First-principles data

ordered IrGe0.5Si0.5 (Pmn2_1, No. 31) by DFT (r2SCAN) → bulk resistivity times mean free path along the axis where the product is largest 24.8 ×10⁻¹⁶ Ω m²